{"compound": "Rb₄AlGa₃O₈", "space_group": "P-4m2", "method": "DFT-PBEsol", "remark": "doubtful: the cell and its end members may not have kept one structure", "alloy formation enthalpy from the Fd-3m parent compounds RbAlO₂ and RbGaO₂ [meV per atom]": -0.640}